First-principles data

| crystal | space group | system | functional | remark | result |
|---|---|---|---|---|---|
| AlCo2CrY2 | C2/m, No. 12 | - | TASK | - | magnetization M 0.87 Bohr magnetons per atom |
| NbAs2 | C2/m, No. 12 | Li substitutional on As (Li_As) (8-fold site), site fraction 1/24 | r²SCAN | - | energy of substitution 2.20 eV |
| Ti3Pd | Pm-3n | - | optPBE-vdW | - | D(E) averaged from about 0.4 eV below to about 0.4 eV above E_F 1.390 states/eV per atom |
| La4BBrCl4 | C2/m | (100) surface, 8.6 Å film | MS-PBEl | - | D(E) averaged from about 0.2 eV below to about 0.2 eV above E_F 0.440 states/eV per atom |
| SnZn2Pd4Ge | P4/mmm, No. 123 | neutral missing Zn atom (v_Zn) (8-fold site), supercell size: 32 atoms | r²SCAN | - | D(E) averaged from about 0.4 eV below to about 0.4 eV above E_F 0.392 states/eV per atom |
| NbBi2NaO6(010) surface | P21/c, No. 14 | 6.0 Å thick film | r²SCAN | - | ionization energy 6.17 eV |
| Al4Ru5Nb(101) surface | P4/mmm, No. 123 | 8.9 Å thick film | HSE | - | work function φ 3.95 eV |
| Sr3Co2O4Cl2 | I4/mmm | (101) surface, 3.8 Å film | LDA | - | work function φ 4.83 eV |
| CrLaCl6 | Fm-3m, No. 225 | - | r²SCAN | - | E_form -1.97 eV per atom |
| VPtGa | I4mm | neutral Pt-on-Ga antisite, 27-atom cell | r²SCAN | - | average outward movement of the atoms coordinating the defect site 0.000 Å; largest displacement magnitude among host-lattice atoms 0.159 Å |
| YFrO2 | P63/mmc, No. 194 | neutral missing Fr atom (v_Fr), 32-atom supercell, elemental reference states | r²SCAN | - | formation enthalpy 2.28 eV |
| Cu3NiPt(110) surface | Imm2, No. 44 | 4.2 Å thick film | AM05 | - | work function φ 5.12 eV |
| GaNi2Y2 | Immm, No. 71 | - | GGA-PBEsol | - | E_form -0.58 eV per atom |
| Ba3SSe2 | C2/c, No. 15 | Sb substitutional on S (Sb_S), site fraction 1/6 | revPBE0 | - | calculated occupied-unoccupied gap 1.515 eV; net magnetic moment of the simulation cell (spin only) 1 μ_B |
| Ga3Sc10As3 | P-62m, No. 189 | - | optB88-vdW | doubtful: it includes the strain energy of another functional's geometry | E_form -0.87 eV per atom |
| AuTa5(100) surface | Cmmm, No. 65 | 3.4 Å thick film | r²SCAN | doubtful | D(E) averaged from about 0.2 eV below to about 0.2 eV above E_F 1.080 states/eV per atom |
| ZrScSr2O6(010) surface | P21/c, No. 14 | 8.7 Å thick film | r²SCAN | - | surface energy per unit area 1.17 J/m² |
| ZnTi4Ge7 | I-4m2, No. 119 | neutral missing Zn atom (v_Zn), 48-atom supercell, elemental reference states | PET-OMat-S (machine-learned potential) | - | formation enthalpy 1.02 eV |
| AgMgSr | - | thin (100)-oriented layer, around 9 Å in thickness, indices relative to the ordered structure's axes, outermost Ag exchanged for Hg | HSE | - | work function φ 3.02 eV |
| Zr2Sc2O7(010) surface | C2/m, No. 12 | 8.9 Å thick film | HSE12 | - | calculated bandgap energy 5.93 eV |
| Ti3Ni4Ge2SnSi | Imm2, No. 44 | - | GGA-PBEsol | doubtful: the cell and its end members may not have kept one structure | excess enthalpy over a mechanical mixture of Immm Ti3Ni4Ge2Si2 and Immm Ti3Ni4Ge2Sn2 2.780 meV per atom |
| Ti6CN2O3 | P-1, No. 2 | neutral C-on-N antisite (C_N), supercell size: 36 atoms | HISS | - | D(E) averaged from about 0.4 eV below to about 0.4 eV above E_F 0.303 states/eV per atom |
| tetragonal GeO2 | - | Ru substitutional on Ge (Ru_Ge), site fraction 1/8 | r²SCAN | - | energy of substitution 2.16 eV |
| BaCdAsF | P4/nmm | (100) surface, 13.1 Å film | PET-MAD-S 1.6 (machine-learned potential) | - | surface energy per unit area 0.69 J/m² |